Calculated properties

Calculations on an O atom (bonded to 2 Ga and 1 Zn; 3.21 Å from the defect) at interstitial H (charge +1; as a hydroxyl; nearest metals Ga at 2.4 Å, Ga at 2.4 Å, Ga at 2.6 Å, Ga at 2.9 Å and Ga at 2.9 Å) in amorphous Ga-Zn oxide (Ga:Zn = 2:1) with LAK on r2SCAN geometries (remark: such values missed their lab check; a learned potential made the glass; includes a lasting rearrangement of the glass) yield a nuclear quadrupole coupling constant C_Q of ¹⁷O of 5.24 MHz.
With r2SCAN with a full core hole, we obtain for an O atom (neighbours Zn at 1.96 Å (which has 4 O), Zn at 1.97 Å (4 O), Zn at 2.08 Å (4 O), Zn at 2.18 Å (3 O); 2.72 Å from the defect) at an O vacancy (charge 0; the missing O was bonded to 4 Zn; nearest metals Zn at 1.4 Å, Zn at 1.7 Å, Zn at 2.1 Å, Zn at 2.5 Å and Zn at 3.6 Å) in amorphous oxide of In and Zn in the atomic ratio 1:5 (broadening of 1 eV, energy axis shifted so the ZnO peak matches experiment) (remark: such values missed their lab check; a learned potential made the glass) an onset energy of the oxygen K-edge NEXAFS spectrum at the 0.25 Mb level of 531.65 eV, an O K-edge XAS centroid (528–548 eV) of 538.30 eV, an O K-edge XAS peak position (1st of 2 peaks) of 533.9 eV and an E_peak (O K-edge XAS, 2nd of 2 peaks) of 542.6 eV.
With r²SCAN, we obtain for InGaZnO4:Y (R3m, 11.1% substitution on the Zn site, [Y] = 1.4×10²¹ cm⁻³) (Ga and Zn on separate crystal planes, periodically arranged neutral dopants, cell fixed to the undoped r2SCAN one, spin-orbit interaction omitted) (remark: not checked against measurements) a doping-induced valence band edge shift (aligned at the host cores) of -0.178 eV, a spectral weight P_Km(k) of the valence band edge state of 79 %, a proportion of the VBM wavefunction residing on Y of 0.7 %, a shift of the conduction band minimum on doping, referenced to the host atomic cores of 0.007 eV, a remaining spectral weight at the bottom of the conduction band of 97 % and an Y contribution to the conduction band minimum of 1.2 %.
Calculations on the elementary step SiHCl3* → SiHCl2* + Cl* on the Si-terminated (10-12) surface of NbSi2 at a preadsorbed Si coverage of 13.7 nm⁻² (in-plane cell area 1.53 nm²) with optB88-vdW//rev-vdW-DF2 (remark: the same calculation in rev-vdW-DF2 missed its lab check on clean surfaces' barriers; the layer has a lower arrangement that the search missed) yield a transition-state energy relative to the adsorbed reactant of 0.83 eV and an E_TS − E(gas-phase reactant) of 0.23 eV.